Calculated properties

1. gaseous tBuCl, name: tert-butyl chloride: CCSD(T)//ωB97X-D3(BJ) vertical IE 10.74 eV
2. 5-ML MoS2 with AbA/CaC/AcA/CbC/BcB interlayer registry, sites lettered from the bottom, anions in capitals: DFT (LDA) (remark: not checked against measurements) VBM relative to the vacuum level above -5.477 eV, conduction band edge Ec relative to the vacuum level on the upper side -4.676 eV
3. Cu interstitial in carbon-doped oxide (SiCOH) with CH3:Si = 2:3, charge 0, mean over cells: DFT (r2SCAN) (remark: not checked against measurements; the glass is a bond-switching model; charge or spin leaves the guest in some cells; a lower path may be missing) barrier to diffuse 10 Å from its lowest-energy site 1.20 eV
4. Mo_i in amorphous HfAl2O5, charge +3, mean over cells' lowest sites: DFT (r2SCAN) (remark: this method missed its lab check; a learned potential made the glass) shortest interatomic distance from Mo 2.04 Å